First-principles data

crystal	system	functional	remark	transition level above valence band of amorphous Si3N4 (+2/+1) [eV]
interstitial B atom in the vicinity of the SiO2/Si3N4 interface	1.1 Å into the amorphous Si3N4 from interface 2, bonded to 1 N + 2 O at charge +3, bonded to 1 N + 1 O + 1 Si at charge -1	HISS	one site in one model; a metastable level in HSE06; the glass itself may hold the carrier; includes a wider rearrangement of the stack; its rebonding leaves an atom further out short of a bond; the defect moves or rebonds away from this site; the same calculation in HSE06 missed its lab check	0.94